Calculated properties

## atomic O adsorbed on Ir(111) precovered with 2.5 Me-amd per nm², 1.61 nm² cell, Me-amd: N,N'-dimethylacetamidinate
rev-vdW-DF2 results
shortest bond from adsorbate O to surface Ir: 2.07 Å